Computed values

crystal & symmetry & system & theory & remark & result \\
\hline
(111)-oriented TiN with one NH on every N site of the next growth layer & - & N atom (bonded to 2 H, and to Ti of the surface) of intact adsorbed NH2, coverage = 1.08/nm2 & r²SCAN ΔSCF on r²SCAN+rVV10 geometries & not checked against measurements; an idealized termination; at best metastable, as a reacted form is lower; a bond of the surface opens & initial-state part of the N 1s shift (relative to N bonded to 3 H in gaseous NH3, after adding the adsorbate-free surface's work function) -0.68 eV \\
solution-phase oxidation of the Ge-Ge linkage of Ge(GeH$_{3}$)$_{3}$-GeH$_{3}$ (a molecular cluster representing germanium) by H$_{2}$O$_{2}$ together with NH$_{3}$ in water & - & extra explicit H2O: 3, etchant: 1 M and preassociated, oxidation: single-step & ωB97M-V/SMD//B3LYP-D4 & this method missed its lab check; the change with temperature is unreliable; probably too high, as this functional overestimates saddles with a long O-O bond; ωB97M-V's barriers for Ge and SiGe are far above those from measured etch rates & Gibbs energy barrier at 80 °C (largest rise from the reactants or any minimum reached first) 150.9 kJ/mol; log10 of the Eyring rate per bond in s⁻¹ (80 °C, 1 mol/L of preassociated etchant) -9.4 \\
an extra W atom in amorphous Si4O5N2 & - & charge 0, mean over cells & r²SCAN & a learned potential made the glass; an electronic state is unsure & Bader charge of W (at the transition state of migration) 0.47 e; net spin moment (at the transition state of migration) 4 μB; distance from W to its nearest atom (at the transition state of migration) 2.20 Å; strain energy of the glass (at the transition state of migration) 1.84 eV \\
non-crystalline Ga$_{2}$O$_{3}$ & - & O atom (bonded to 3 Ga at 1.86 to 1.88 Å), defect-free, melt-quenched sample 6 & r²SCAN & such values missed their lab check; a learned potential made the glass & quadrupole coupling C_Q of ¹⁷O 6.76 MHz; field-gradient asymmetry η 0.30 \\
Ge(100)-(2×1), with one OH and one H on each dimer, and every OH on the same side of the row & - & band of the Ge-O stretch of OH bonded to Ge (2 modes per cell) at the reacting site after the step O-H* + Hf(NEtMe)4 → O-Hf(NEtMe)3* + HNEtMe, 1.3 nm² cell & rev-vdW-DF2 & the product may have lower forms & mean length of the stretching bonds 1.827 Å \\
polar orthorhombic Hf$_{0.5}$Zr$_{0.5}$O$_{2}$ containing Si on 3.12% of cation sites and uncompensated V_O on 3.12% of O sites & - & zero stress, single Zr$_{16}$Hf$_{15}$SiO$_{62}$ SQS, homogeneous polarization switching via Pbcm, O ions crossing the cation planes & GGA-PBEsol & the same calculation in r2SCAN+rVV10 missed its lab check; real films switch at far lower fields & intrinsic coercive field from the path's steepest slope (forward) 16.8 MV/cm; intrinsic coercive field from the path's steepest slope (backward) 12.8 MV/cm \\
PbZrO3 & Pbam & Co on Pb's site, on the 4g site with 4 O neighbours at a mean 2.50 Å & r²SCAN & - & Bader charge of the Co atom (defect charge +4) 1.56 e; Bader charge of the Co atom (defect charge +3) 1.41 e; Bader charge of the Co atom (defect charge +1) 1.40 e; Bader charge of the Co atom (defect charge 0) 1.10 e; Bader charge of the Co atom (defect charge -1) 0.78 e; Bader charge of the Co atom (defect charge -2) 0.48 e \\
m-zirconia & - & Al-H pair ($\mathrm{Al_{Zr}}$–$\mathrm{H_{i}}$), charge -1, spin 1/2, about C1 symmetry, nucleus: Zr with 7 O at 2.08 to 2.25 Å, 3.31 Å from the atom with the most spin & PBEsol on HSE06 geometries & not checked against measurements; this charge is never the stable one & quadrupole coupling eQVzz/h of ⁹¹Zr -17.5 MHz \\
In-Ga-Zn oxide (amorphous, 2:1:1 metal atomic ratio) & - & O atom (bonded to 1 In, 1 Ga and 1 Zn at 1.86 to 2.15 Å), defect-free, melt-quenched sample 8 & r²SCAN & such values missed their lab check; a learned potential made the glass; the sign means little, as η is near 1 & quadrupole coupling C_Q of ¹⁷O 5.58 MHz; field-gradient asymmetry η 0.91 \\
clean (111) surface of rhodium & - & Cl atom (bonded to 3 Rh of the surface; one of 2 alike) of the adsorbed product of the step WCl4* → WCl3* + Cl* (earlier: WCl5 dissociates at its bond to Cl), coverage = 1.01/nm2 & PBEsol ΔSCF on r²SCAN+rVV10 geometries & not checked against measurements; the product may have lower forms & core-level Cl 2p3/2 binding-energy shift (relative to Cl bonded to H in gaseous HCl, after adding the adsorbate-free surface's work function) -3.43 eV \\
amorphous Ga-Zn oxide (Ga:Zn = 2:1) & - & O atom (neighbours Ga at 1.84 Å (which has 5 O), Ga at 1.86 Å (4 O), Ga at 1.96 Å (3 O); 2.85 Å from the defect) at an O vacancy (charge 0; the missing O was bonded to 3 Ga; nearest metals Ga at 1.5 Å, Ga at 1.9 Å, Ga at 2.2 Å, Ga at 3.1 Å and Zn at 3.4 Å) & r²SCAN & such values missed their lab check; a learned potential made the glass; includes a lasting rearrangement of the glass & quadrupole coupling C_Q of ¹⁷O 6.10 MHz; field-gradient asymmetry η 0.15 \\
Be at the Cu(111)/TiN(111) coincidence interface with N-terminated TiN & - & 0.66 nm² of interface per solute atom, surface cell ratio 4:3, relative rotation 30°, residual TiN strain -2.4% / -2.4% & r²SCAN & not checked against measurements; an idealized interface, with no sites tried inside the TiN & free-surface segregation energy from a substitutional site in bulk Cu (negative if bound) (solute on the TiN fracture surface) -2.70 eV \\
In-Ga-Zn oxide (amorphous, 2:1:3 metal atomic ratio) & - & O atom (neighbours Ga at 1.79 Å (which has 4 O), In at 2.15 Å (6 O), In at 2.16 Å (6 O); 3.67 Å from the defect) at an O vacancy (charge 0; the missing O was bonded to 1 In and 2 Zn; nearest metals In at 1.2 Å, Zn at 2.3 Å, Zn at 2.4 Å, In at 3.0 Å and Zn at 3.1 Å), spectral broadening 1 eV, measured ZnO peak used as the energy calibration standard & r²SCAN with a full core hole & such values missed their lab check; a learned potential made the glass; includes a lasting rearrangement of the glass & onset of the O K-edge absorption (where the cross-section reaches 0.25 Mb) 531.90 eV; centroid of the O K-edge absorption (over 528 to 548 eV) 538.17 eV; peak energy of the O K-edge absorption (1st of 3 peaks) 534.0 eV; peak energy of the O K-edge absorption (2nd of 3 peaks) 537.5 eV; peak energy of the O K-edge absorption (3rd of 3 peaks) 539.2 eV \\
breaking of an edge Si-H bond in SiH-H by the HF$_{2}$⁻ anion in water, on a ten-atom silicon cage with H caps mimicking a (100) face & - & 3 added explicit waters, c(etchant) = 1 mol/L, along the associative path & ωB97M-V/C-PCM//B3LYP-D4 & this method missed its lab check & log10 of the Eyring rate per bond in s⁻¹ (25 °C, 1 mol/L of etchant) -4.5 \\
amorphous In-Zn oxide (In:Zn = 1:5) & - & O atom (neighbours Zn at 1.88 Å (which has 4 O), Zn at 1.99 Å (5 O), Zn at 2.03 Å (5 O), Zn at 2.13 Å (5 O)), defect-free, quenched sample 4, 1 eV broadening, energy scale calibrated to ZnO's measured peak & LAK with a full core hole on r²SCAN geometries & such values missed their lab check; a learned potential made the glass & onset of the O K-edge absorption (where the cross-section reaches 0.25 Mb) 531.43 eV; centroid of the O K-edge absorption (over 528 to 548 eV) 538.58 eV; peak energy of the O K-edge absorption (1st of 3 peaks) 534.6 eV; peak energy of the O K-edge absorption (2nd of 3 peaks) 537.2 eV; peak energy of the O K-edge absorption (3rd of 3 peaks) 539.5 eV \\
Br-passivated Si(001)-(2×1) & - & neutral Ga atom on Si's site, 2.36 nm² surface cell & r²SCAN+rVV10 & - & mean length of the Ga atom's bonds to the host (in the top atomic layer) 2.46 Å; mean length of the Ga atom's bonds to the host (in the second atomic layer) 2.41 Å; mean length of the Ga atom's bonds to the host (in the third atomic layer (between the dimer rows)) 2.41 Å; mean length of the Ga atom's bonds to the host (in the third atomic layer (under a dimer row)) 2.39 Å; mean length of the Ga atom's bonds to the host (in the fourth atomic layer (between the dimer rows)) 2.40 Å; mean length of the Ga atom's bonds to the host (in the fourth atomic layer (under a dimer row)) 2.37 Å \\
aqueous Si–N hydrolysis of the Si(NH$_{2}$)$_{2}$(OH)-NHSiH$_{3}$ cluster model of SiN_x with water as the attacking species & - & neat H₂O, associative path, 4 added explicit H₂O & ωB97M-V/SMD//B3LYP-D4 & this method missed its lab check & electronic energy of the third intermediate relative to the separated reactants (adduct) -36.0 kJ/mol; electronic energy of the fourth transition state relative to the separated reactants (H transfer) -30.5 kJ/mol; electronic energy of the fourth intermediate relative to the separated reactants (adduct) -56.9 kJ/mol; electronic energy of the fifth transition state relative to the separated reactants (Si-N breaks) -49.8 kJ/mol; electronic energy of the product complex relative to the separated reactants -109.1 kJ/mol \\
Cl on O's site in amorphous In-Ga-Zn oxide (In:Ga:Zn = 4:2:3) & - & at an O site originally bonded to In at 2.05 Å, In at 2.10 Å, In at 2.11 Å & HSE06 (relaxed in HSE06) & a learned potential made the glass; not checked against measurements; one site in one model; includes a lasting rearrangement of the glass & Fermi level, counted upwards from the conduction band minimum, at which the ion takes two electrons and parts into a neutral O vacancy and a distant ion (charge +1) 0.58 eV \\
SiH2(NMe2)2 adsorbed on Si(111), with one H on each top Si atom & - & coverage 0.87 per nm², intact & r²SCAN+rVV10 & - & shortest nonbonded distance from adsorbate H to surface H 2.39 Å; largest change in C-H bond length on adsorption 0.011 Å; largest change in Si-H bond length on adsorption -0.010 Å \\
In-Ga-Zn oxide (amorphous, 1:1:4 metal atomic ratio) & - & Ga atom (with a share of the trapped electrons; neighbours O at 1.93, 2.01, 2.01 and 2.08 Å; nearest metal Ga at 2.65 Å; 1.6 Å from the defect) at an O vacancy (charge 0; the missing O was bonded to 2 Ga and 2 Zn; nearest metals Ga at 1.5 Å, Ga at 1.6 Å, Zn at 2.5 Å, Zn at 2.8 Å and Zn at 3.3 Å) & r²SCAN & a learned potential made the glass; includes a lasting rearrangement of the glass & gain of s electrons in the atom's sphere (relative to the same atom without the defect) 0.06 \\
2H-MoSe2 (P63/mmc) with S on 6.25% of the Se sites (2.0×10²¹ cm⁻³) & - & bulk layered crystal, periodic array of neutral dopants, at the undoped r2SCAN+rVV10 lattice, no spin-orbit coupling & r²SCAN on r²SCAN+rVV10 geometries & the same calculation in HSE06 missed its lab check & computed change in the band gap on doping (between the host-like band edges) -0.001 eV \\
added silver atom in amorphous silicon oxycarbide with 9% C and no H & - & charge state -1, E$_{F}$ at midgap, averaged over the lowest-energy site of each cell & r²SCAN+rVV10 on r²SCAN geometries & not checked against measurements; the glass is a bond-switching model & solution energy (against bulk Ag) 2.78 eV; solution energy (against a free Ag atom) -0.39 eV \\
wurtzite gallium nitride & P6$_{3}$mc & Li-H pair ($\mathrm{Li_{Ga}}$–$\mathrm{H_{i}}$), charge 0, spin 1/2, about Cs symmetry, nucleus: Ga with 4 N at 1.94 to 1.95 Å, 4.76 Å from the atom with the most spin, mean of 2 alike & PBEsol on HSE06 geometries & - & quadrupole coupling eQVzz/h of ⁶⁹Ga -2.47 MHz; net spin on the atom (in its Voronoi cell) 0.002 electrons \\
hydrolytic cleavage of the Si–O bond in aqueous Si(OH)$_{3}$-OH & - & cluster-continuum, 1 added explicit waters, pure H2O, addition–elimination via an adduct & ωB97M-V/SMD//B3LYP-D4 & this method missed its lab check & Gibbs energy barrier at 25 °C (largest rise from the reactants or any minimum reached first) 106.5 kJ/mol; log10 of the Eyring rate per bond in s⁻¹ (25 °C, in pure water) -5.9 \\
[Fe(C$_{3}$H$_{2}$O$_{4}$)(OH)(H$_{2}$O)$_{2}$]⁻ dissolved in water & - & trigonal bipyramidal, quintet, ligand bound by 2 carboxyl O; ligand, in any protonation state: malonate & ωB97M-V/SMD//B3LYP-D4 with no outer waters & - & lowest Wiberg bond order from Fe to the ligand's carboxyl O 0.18; highest Wiberg bond order from Fe to the ligand's carboxyl O 0.21; Wiberg bond order from Fe to hydroxide 0.39; lowest Wiberg bond order from Fe to water 0.12; highest Wiberg bond order from Fe to water 0.15 \\
ZrSiO$_{4}$ (zirconium silicate) & I4$_{1}$/amd & vacant Si site ($\mathrm{Va_{Si}}$), M$_{tot}$ = 1 μ_B at q = -1, M$_{tot}$ = 0 μ_B at q = -2, metastable state at q = -2 & HSE & one charge is never the lowest (negative U); one vibration describes it poorly; such values missed their lab check & Huang Rhys factor (charge -1, from the geometry of charge -2) 84; effective phonon energy (charge -1, along the -1/-2 configuration coordinate) 23 meV; Huang Rhys factor (charge -2, from the geometry of charge -1) 52; effective phonon energy (charge -2, along the -1/-2 configuration coordinate) 29 meV; emission width at 0 K (electron capture at charge -1) 0.48 eV; emission width at 0 K (hole capture at charge -2) 0.53 eV \\
clean (111) surface of copper & - & N atom (bonded to 2 C and Si) of intact adsorbed (di-sec-butylamino)silane, coverage = 1.14/nm2 & PBEsol ΔSCF on r²SCAN+rVV10 geometries & its lab check passed, but had no case like this & core-level N 1s binding energy (from the Fermi level, calibrated to one measured line) 398.24 eV \\
step SiHCl$_{3}$* → SiHCl$_{2}$* + Cl* on EtCp-precovered CoSi(100) (Co/Si termination, 1.9 EtCp nm⁻²) & - & surface cell area 1.56 nm² & r²SCAN+rVV10//rev-vdW-DF2 & the same calculation in rev-vdW-DF2 missed its lab check on clean surfaces' barriers; DFT didn't follow the whole path; the slab's lower magnetic state isn't used & reverse activation barrier from the separately adsorbed products 1.59 eV \\
clean GaSb(110) surface & - & neutral Te atom on Sb's site, 1.58 nm² surface cell & HSE06-D3(BJ)//r²SCAN+rVV10 & r2SCAN+rVV10 missed its lab check; its electronic state is in doubt; may include the trapping of the dopant's carrier & segregation energy from the sixth atomic layer to the top atomic layer (negative if favourable) -1.00 eV; segregation energy from the sixth atomic layer to the second atomic layer (negative if favourable) -0.49 eV; segregation energy from the sixth atomic layer to the third atomic layer (negative if favourable) -0.35 eV; segregation energy from the sixth atomic layer to the fourth atomic layer (negative if favourable) -0.31 eV \\
uncoated RuAl(110) substrate & - & ordered monolayer of the amine C4H11N (R-NH2 → RNH2*, R = butyl), 5.32 molecules/nm², 2 per cell & rev-vdW-DF2 & this kind of calculation missed its lab check; r2SCAN+rVV10's magnetism here may be an artefact & monolayer thickness (from the uncoated surface's top atom to the molecules', not counting H) 7.2 Å \\
α-cristobalite SiO$_{2}$(101) surface with 4.9 single silanol groups per nm² & - & gain peak (mostly the O-H stretch of hydrogen-bonded OH bonded to Si) in the infrared difference spectrum (after less before, reacting groups only, field normal to the surface, 20 cm-1 line width) of the step Hf-O-H* + SiMe3(NMe2) → Hf-O-SiMe3* + HNMe2 (earlier: HfCl4 binds at O-H and loses Cl as HCl, then H2O replaces the grafted group's Cl with OH, releasing HCl (three times)), cell area 1.6 nm² & r²SCAN+rVV10 & such values missed their lab check in r2SCAN+rVV10; the product may have lower forms & harmonic wavenumber 3429 cm-1 \\
reaction Mo(CH2CHCH2)Cp(CO)2* → Mo(CH2CHCH2)(CO)2* + (Cp)* on Mo(321) precovered with 1.8 (Cp) per nm² & - & surface cell area 1.67 nm² & RPBE//rev-vdW-DF2 & an adsorbate's ring lies on the surface, and has nearly left its metal; it may split as it lands; the barrier may be far too high, as the path may not begin at the reactant's lowest pose; a lower path, on which other bonds change too, may exist; only an estimate, as no saddle converged & activation barrier from the adsorbed reactant 4.76 eV \\